C<sub>B</sub> in orthorhombic WB<sub>4</sub> (space group Immm, no. 71) (doped at 1 in 32, biaxially strained by +1.5% in the (001) plane) was studied in PET-MAD-S 1.6 (machine-learned potential), where its substitutional energy equals 2.1 eV.

orthorhombic AlBSbP (space group I2<sub>1</sub>2<sub>1</sub>2<sub>1</sub>, no. 24) was studied in MACE-MPA-0 (machine-learned potential), where its formation energy per atom equals 0.0 eV/atom.

Within DFT-LDA, a 2D sheet of 2H-GaS (number of layers: 4) is found to have an ionisation energy of 6.0 eV. Measurements on GaS (P63/mmc) find an ionisation energy of 6.5 eV.

rhombohedral Zn<sub>2</sub>SeTe (space group R3m, no. 160) was studied in PET-OMat-S+D3(BJ) (machine-learned potential), where its V/N equals 25 Å³/atom.

Within RPBE, a neutral Sn vacancy in PbSn (space group F-43m) (32-atom cell) (remark: doubtful) is found to have a DOS within ~0.4 eV of E<sub>F</sub> of 0.454 states/eV per atom.

Within r²SCAN+D3(BJ), a sheet of SrSbSe2F (space group P4/nmm) (1 layer) is found to have an E<sub>vac</sub> − E<sub>CBM</sub> of 4.8 eV.

Within vdW-DF, a 2D sheet of romarchite (SnO) (number of layers: 2) is found to have a theoretical lowest direct bandgap of 2.214 eV. Experimentally, bulk SnO (P4/nmm) has a smallest direct gap of 2.5 eV.

Within PBE+D3(BJ), a (110) slab of zinc-blende GaN (space group F-43m, no. 216) (film 8.0 angstroms in thickness) is found to have a theoretical band gap E<sub>g</sub> of 1.4 eV. When bulk GaN (zincblende, F-43m) is measured, the band gap is 3.23 eV (direct, modulated photoreflectance).